{"formula": "phosphosilicate glass with one P to eight Si (modelled as Si32P4O74)", "case": "reaction P-O + HBr → P-Br + H-O of one molecule with one P-O bond, at one 1.58 Å bond picked for a low transition state and for a low product, with the attacked P bonded to 4 O, and the leaving O to 1 P and 1 Si at an angle of 143° to the bond, with the molecule beside it, before it reacts", "xc": "r2SCAN+rVV10", "remark": "the glass is a bond-switching model", "distance of the departing oxygen atom from the attacked phosphorus atom [Å]": 1.56, "interatomic distance from the attacked P center to the Br of the reacting molecule [Å]": 3.67, "distance between the attacking molecule's bromine and the transferring hydrogen [Å]": 1.58, "distance d(O–H) between the leaving and transferred atoms [Å]": 3.42}